Task: estimate the HSE06 ΔSCF on r2SCAN geometries result for amorphous In-Ga-Zn oxide (In:Ga:Zn = 2:1:3) (defect-free, quenched sample 7) (remark: such values missed their lab check; a learned potential made the glass).
Answer: shift in the average binding-energy separation (O 1s minus In 3d) with respect to crystalline In2O3 0.01 eV, change in the mean core-level separation Eb(O 1s) − Eb(Ga 2p) compared with the β-Ga2O3 crystal -0.24 eV and shift in the average binding-energy separation (O 1s minus Zn 2p) with respect to crystalline ZnO -0.29 eV

Q: What does LAK on r2SCAN geometries give for a Ga atom (bonded to 4 O; 2.47 Å from the defect) at an O vacancy with one H 2.9 Å away (charge -1; as H on metal; the missing O was bonded to 3 In; the metals nearest to the vacant site are In at 1.9 Å, In at 1.9 Å, In at 2.0 Å, Zn at 2.9 Å and Ga at 3.5 Å) in amorphous InGaZnO4 cooled from the melt at 3 K/ps (remark: such values missed their lab check; a learned potential made the glass; metals trap two of the electrons, and in HSE06 such forms are almost never as stable as charge +1; includes a lasting rearrangement of the glass)?
A: The ⁷¹Ga quadrupolar coupling constant C_Q is 27.1 MHz.

Task: estimate the transition-state theory with Eckart tunneling on PBE0-D3(BJ)//ωB97X-D3(BJ) result for the gas-phase reaction Mo(N(CH3)2)4 + cyclo[NHSiH2NHSiH2] → Mo(NHSiH2NHSiH2N(CH3)2)(N(CH3)2)3 (second reactant: a molecular model of a silazane ring of two Si; surface modeled: silicon nitride) (remark: not checked against measurements; a structure keeps a stray imaginary mode; part of the path wasn't followed, so the barrier may be higher; one step's saddle wasn't found in DFT; overstated, as the saddle lies below the reactants).
Answer: log10 of the high-pressure-limit rate constant (cm³ molecule⁻¹ s⁻¹) at 100 °C -16.0, log10 of the high-pressure-limit rate constant (cm³ molecule⁻¹ s⁻¹) at 200 °C -15.9, log10 of the high-pressure-limit rate constant (cm³ molecule⁻¹ s⁻¹) at 300 °C -15.8 and log10 of the high-pressure-limit rate constant (cm³ molecule⁻¹ s⁻¹) at 400 °C -15.7

Q: What does r2SCAN+rVV10 give for Ga-doped rutile TiO2 with 2 Ga replacing Ti and 1 O vacancy per 8 formula units (lowest arrangement found, (110) film clamped to the lattice of SnO2, space group P1) (remark: not checked against measurements; for one orientation of the dopants; the film keeps a shear from its dopants' order)?
A: The strain applied to the film plane via the basal-plane lattice parameter (tension positive) is 3.64 % and the c-parameter misfit strain imposed on the film plane (+ tensile, − compressive) is 7.64 %.

Q: What does r²SCAN give for osmium in an interstitial position (Os_i) in Mo2N (dimolybdenum nitride) (I41/amd) (remark: not checked against measurements; the host's order may not be its lowest; the perfect host can distort, which makes this less sure; the ideal crystal is unstable in this method; a lower, disordered structure isn't counted)?
A: The solution energy of Os relative to bulk Os is 6.20 eV.

Task: estimate the RPBE//rev-vdW-DF2 result for the reaction Al(CH3CH(CH2)CH3)3Cl* + RuCl(CO)3* → Al(CH3CH(CH2)CH3)2Cl* + Ru(CH3CH(CH2)CH3)Cl(CO)3* on Al/Ru-terminated RuAl(110) (remark: a much lower path may exist).
Answer: energy barrier measured from the isolated adsorbed reactants 1.58 eV

Task: estimate the PBEsol + harmonic transition-state theory on rescaled r2SCAN geometries and vibrations result for B migration by the interstitial mechanism in Hf (P63/mmc) (in the slowest direction, along [001]) (remark: the same calculation in r2SCAN missed its lab check on diffusivities).
Answer: log₁₀[D(100 °C)/(m² s⁻¹)] -32.5, log₁₀[D(400 °C)/(m² s⁻¹)] -20.6, log₁₀[D(800 °C)/(m² s⁻¹)] -15.0, diffusion activation energy Q (from the slope of the Arrhenius plot at 400 °C) 1.99 eV and log₁₀[D₀/(m² s⁻¹)] at 400 °C -5.7

Task: estimate the PBEsol on r2SCAN geometries result for silver on the vanadium site (Ag_V) in V2N (divanadium nitride) (P-31m) (remark: not checked against measurements).
Answer: solution energy of Ag relative to bulk Ag and bulk V 4.31 eV

Task: estimate the r2SCAN+rVV10 result for AlN(0001), with three F for every four top Al atoms, after adsorbing 6.0 HF per nm² (1.00 nm² cell) (remark: a rebuilt layer, which a real surface needn't reach; from a provisional projection; the polar slab has an unscreened field).
Answer: average N-Al back-bond ICOHP before surface modification (bonds that stay intact, surface N that receives 1 added H) -5.64 eV and bond-averaged ICOHP for intact back bonds from surface N with 1 added H to neighboring Al, after modification -5.51 eV

Q: What does HSE give for O-site F in amorphous In-Ga mixed oxide ([In]:[Ga] = 1:2) (at an O site originally bonded to Ga at 1.84 Å, Ga at 1.88 Å, In at 2.17 Å) (remark: a learned potential made the glass; not checked against measurements; one site in one model)?
A: The Fermi level, counted upwards from the conduction band minimum, at which the ion takes two electrons and parts into a neutral O vacancy and a distant ion (charge +1) is 0.44 eV.

Q: What does HSE06 on r2SCAN geometries give for an O atom (bonded to 2 Ga and 1 Zn; 2.37 Å from the defect) at interstitial H (charge -1; as H on metal; nearest metals Zn at 1.7 Å, Ga at 1.7 Å, Zn at 2.5 Å, Ga at 2.9 Å and Ga at 3.1 Å) in amorphous gallium-zinc oxide (5:1 Ga:Zn) (remark: such values missed their lab check; a learned potential made the glass; usually not the lowest form at this charge)?
A: The ¹⁷O quadrupolar coupling constant C_Q is 5.97 MHz.

Task: estimate the RPBE//r2SCAN+rVV10 result for the etch step (*Si)2(*SiH)SiCl + Cl2(g) → (*Si)(*SiH)SiCl2 + *SiCl (Cl2 breaking the Si-Si back bond) on Si(100)-(2×1):H with one H on each dimer atom (1.18 nm² cell) (remark: not checked against measurements).
Answer: energy of the product relative to the separated reactants -0.83 eV

Task: estimate the LAK on r2SCAN geometries result for an In atom (bonded to 6 O; 3.17 Å from the defect) at an O vacancy holding two H (charge +2; as one H on metal and a hydroxyl; the missing O was bonded to 2 In and 1 Zn; nearest metals In at 1.8 Å, Zn at 2.5 Å, Zn at 2.7 Å, In at 2.8 Å and Zn at 3.2 Å) in In-Ga-Zn oxide (amorphous, 2:1:2 metal atomic ratio) (remark: such values missed their lab check, which had only other elements; a learned potential made the glass; the structure isn't a minimum in HSE06; includes a lasting rearrangement of the glass).
Answer: ¹¹⁵In nuclear quadrupole coupling constant (C_Q) -259 MHz

Task: estimate the G0W0@ωB97X-D3(BJ)//ωB97X-D3(BJ) result for gaseous GeH2(PH3) (name: dihydrido(phosphine)germanium) (remark: not checked against measurements).
Answer: BE of occupied level 6 (levels counted from the highest, degeneracies grouped) 22.3 eV

Task: estimate the ωB97M-V/C-PCM//B3LYP-D4 result for aqueous-phase scission of the vanadium–oxygen bond in VO(OH)2-OVO(OH)2 (a molecular model for V2O5) by H3PO4 (3 further explicit waters, etchant at 1 mol/L, a path on which the metal first binds the new group) (remark: this method missed its lab check; includes the metal's uptake of water; the metal may hold too few waters; forms with a further bridge, which can be much lower, were left out).
Answer: relative Gibbs energy ΔG of INT2 (bond uncleaved, incoming non-water group bound to the metal, 25 °C, separated reactants as zero) 39.4 kJ/mol

Q: What does HSE06 (partly with r2SCAN force constants) + T-matrix and Boltzmann transport give for gadolinium on the gallium site (Gd_Ga) in β-gallium sesquioxide (C2/m) (octahedral Ga site, neutral, 1e20 defects/cm³, averaged over directions) (remark: the same calculation in r2SCAN missed its lab check)?
A: The 300 K lattice thermal conductivity with phonon MFPs boundary-limited to 20 nm is 4.88 W/m-K, the 300 K lattice thermal conductivity with phonon MFPs boundary-limited to 100 nm is 7.10 W/m-K and the 300 K lattice thermal conductivity with phonon MFPs boundary-limited to 1000 nm is 10.0 W/m-K.

Task: estimate the r²SCAN result for the 12 O atoms (those within 4 Å of the defect) at an O vacancy (charge +2; the missing O was bonded to 1 Ga and 3 Zn; nearest metals Zn at 2.1 Å, Zn at 2.3 Å, Ga at 2.9 Å, Zn at 2.9 Å and Zn at 3.4 Å) in In-Ga-Zn oxide (amorphous, 1:1:2 metal atomic ratio) (remark: not checked against measurements; a learned potential made the glass; without the cell's charged background, about 0.2 eV higher per unit of positive charge).
Answer: average initial-state O 1s core-level binding energy shift relative to the same atoms in the defect-free structure 0.09 eV

Q: What does HSE06 on r2SCAN geometries give for O_i at the Si-terminated core of the 90° Shockley partial in SiC (carborundum) (F-43m) (Burgers vector 1/6⟨112⟩, line along ⟨110⟩, glide plane (111), core structure: glide set, with the double-period reconstruction, one defect per 12.3 Å of line) (remark: the same calculation in r2SCAN missed its lab check in Si)?
A: The defect–dislocation interaction energy at defect charge q = 0, with attraction counted as positive is 3.46 eV.

Q: What does r2SCAN+rVV10 give for the etch step (*N)2(*NH)GeF + HF(g) + H2O(g) → (*N)2GeF2···*NH2 + H2O(g) (HF adding across the Ge-N back bond (to *NH), with H2O as the proton's relay; Ge in place of the reacting Si atom) on β-Si3N4(0001) with 6.0 NH2 and 6.0 NH per nm² (1.50 nm² cell) (remark: a proton is already shared or passed in the adsorbed state)?
A: The ZPE correction to the activation energy from the adsorbed state is -0.14 eV and the zero-point vibrational energy (ZPVE) correction to the coadsorption energy of the two unreacted molecules is 0.22 eV.

Q: What does r²SCAN give for an O atom (bonded to 1 In and 2 Ga; 3.49 Å from the defect) at interstitial H (charge +1; as a hydroxyl; nearest metals Ga at 2.3 Å, Ga at 2.4 Å, Ga at 2.7 Å, Ga at 2.8 Å and In at 2.9 Å) in amorphous In-Ga oxide (In:Ga = 1:1) (remark: not checked against measurements; a learned potential made the glass; without the cell's charged background, about 0.2 eV higher per unit of positive charge; with the core hole its sign may differ)?
A: The initial-state oxygen 1s core-electron binding energy minus its mean value in the film without defects is 0.49 eV and the ΔEB(O 1s, initial state) with respect to the same site in the defect-free cell is 0.13 eV.

Q: What does HSE give for a near-interface P–H complex (P on the Si site) in HfO2/Si(001) (8.5 Å into the Si from interface 1, the upper (001) face of Si against HfO2) (remark: one site in one model; the passivant doesn't stay bonded at the defect; not checked against measurements)?
A: The binding energy ΔEb at EF − EV(Si) = 0 (reference: H interstitial 7.9 Å into the Si, positive for a bound state) is -0.41 eV, the hydrogen binding energy relative to its interstitial position 7.9 Å into the silicon (Fermi energy at the centre of the Si band gap, positive if favourable) is 0.20 eV and the binding energy EB in the n-type limit (EF at the Si CBM, reference: H interstitial 7.9 Å into the Si, positive means bound) is 0.69 eV.

Task: estimate the HSE result for Sb on Ga's site in zinc-blende GaSb (F-43m) (in its lowest form at each charge) (remark: not checked against measurements).
Answer: charge-state transition level (+1/+2) referenced to the VBM 0.35 eV, pressure dependence of the (+2/+1) level above EV, d(ET − EV)/dP 6 meV/GPa and rate of change with pressure of EC − ET for the (+2/+1) level 147 meV/GPa

Task: estimate the rev-vdW-DF2 result for the sublimation Na3(C7H18NSi)3(s) → Na3(C7H18NSi)3(g) (C7H18NSi has SMILES CC(C)(C)[N-][Si](C)(C)C) (molecular crystal, space group P-1, 2 formula units per primitive cell, an ordered model of a disordered crystal) (remark: this method missed its lab check on differences between like compounds; this functional's sublimation energies depend on the pseudopotentials).
Answer: electronic energy change on sublimation (no vibrational terms) 167.2 kJ/mol, heat of sublimation at 298 K (approximated as static energy − 2RT) 162.3 kJ/mol, cohesive energy of the crystal relative to unrelaxed molecules 176.4 kJ/mol and molecular relaxation energy (gas-phase minimum minus isolated molecule at its crystal geometry) -9.2 kJ/mol

Task: estimate the r²SCAN result for the Ta-N pair (Ta on Ru's site and interstitial N) in Ru (P63/mmc) (96-site supercell, 2.05 Å apart, sharing 4 host neighbours, N beside 5 Ru).
Answer: shortest N-Ru interatomic distance 1.97 Å

Q: What does r²SCAN give for the silicon-hydrogen pair (Si_In–H_i) in zinc-blende indium monophosphide (F-43m) (charge 0, C3v symmetry, local vibrational mode: the 7th highest of 7, 2-fold degenerate, in a phonon gap) (remark: its lab check passed, but had no case like this)?
A: The ²⁸Si→³⁰Si isotope shift of the harmonic frequency for the defect's Si atom is -1.7 cm-1.

Task: estimate the rev-vdW-DF2//r2SCAN+rVV10 result for the ligand transfer F* + SiFCl3 → Cl* + SiF2Cl2, which hands Cl to a top Hf atom (originally bonded to 5 F and 3 O) on surface-fluorinated monoclinic HfO2(-111) (F coverage: 18.3 atoms/nm²) (1.31 nm² cell) (remark: not checked against measurements; the starting site has a lower form; the surface is metastable, as it has a lower form).
Answer: E_ads of the reactant prior to reaction (more negative = stronger binding) -0.38 eV, energy of the adsorbed product state with respect to the separated reactants 0.11 eV and reaction energy with the surface in its lowest-energy configuration found, separated reactants to separated products -0.08 eV

Q: What does PBE0-D3(BJ)/SMD//B3LYP-D4 give for the aqueous cleavage of the Ge-Si bond of Ge(OH)-Si at a corner of a ten-atom cage cut from silicon and capped with H, as on a (111) face, with Si elsewhere (a cluster model of SiGe) by water (3 further explicit waters, in pure water, direct path with no adduct) (remark: this method missed its lab check; ωB97M-V's barriers for Ge and SiGe are far above those from measured etch rates)?
A: The maximum Gibbs energy rise from the reactants or any minimum to a later transition state at 25 °C is 147.1 kJ/mol and the base-10 logarithm of the per-bond Eyring rate (s⁻¹) in neat water at 25 °C is -13.0.

Q: What does rev-vdW-DF2 give for the splitting of surface-bound SiHBr3 into surface-bound SiBr3 and one hydrogen adatom on the molybdenum/silicon-terminated (110) face of tetragonal MoSi2 (remark: it probably has a faster way to split; the saddle is mainly another motion than the bond's breaking)?
A: The stretched Si-H bond length in the TS geometry (bond breaking) is 2.54 Å, the magnitude of the imaginary frequency at the transition state in the rigid-slab approximation is 16 cm-1, the net Bader charge of the adsorbate at the transition state is -0.88 e and the zero-point vibrational energy correction to the forward reaction barrier is -0.05 eV.

Q: What does r²SCAN give for BAs (boron monoarsenide) (F-43m) (in shear on (001) along [110], other stresses relaxed)?
A: The B-As bond length (most elongated bond of this type) under a shear strain of 17.5% is 2.226 Å, the B-As bond length (most elongated bond of this type) under a shear strain of 21% is 2.273 Å, the B-As bond length (most elongated bond of this type) under a shear strain of 24.5% is 2.337 Å, the B-As bond length (most elongated bond of this type) under a shear strain of 26.2% is 2.380 Å, the B-As bond length (most elongated bond of this type) under a shear strain of 26.7% is 2.396 Å and the B-As bond length (most elongated bond of this type) under a shear strain of 27.1% is 2.410 Å.

Q: What does r²SCAN give for antimony diffusion via vacancies in Ti (titanium) (P63/mmc) (on Ti's site, paired with a vacancy of Ti) (remark: this method missed its lab check on differences between solutes)?
A: The Ea for diffusion, equilibrium cv is 2.79 eV and the activation energy of diffusion at a fixed vacancy concentration is 0.46 eV.

Q: What does GGA-PBEsol give for the band of the free O-H stretch of hydrogen-bonded OH2 bonded to Mg (one mode per cell) at the reacting site before the step Mg-O-H* + HfCl4 → Mg-O-HfCl3* + HCl (earlier: MgCp2 binds at O-H and loses Cp as CpH, then H2O replaces the grafted group's Cp with OH, releasing CpH) on α-cristobalite SiO2(101) with 4.9 single silanols per nm² (1.6 nm² cell) (remark: such values missed their lab check in r2SCAN+rVV10; other bonds also changed, which the equation doesn't show)?
A: The ν̃_harm is 3741 cm-1.

Q: What does HSE give for molybdenum on the aluminum site (Mo_Al) in alpha-aluminum(III) oxide (charge 0, spin 3/2, about C3 symmetry)?
A: The total aluminum spin population is 0.06 electrons, the total molybdenum spin population is 2.38 electrons and the total oxygen spin population is 0.56 electrons.